formula & space group & experimental value & functional & calculated smallest direct gap [eV] \\
\hline
KGaSnS$_4$ & I$\bar{4}$, #82 & KGaSnS4 (cubic, Pa-3): band gap 2.1 eV & SCAN & 2.900 \\
ordered Rb$_2$Cd$_{0.5}$Zn$_{0.5}$Sn & C2/m, #12 & - & TPSSh & 0.919 \\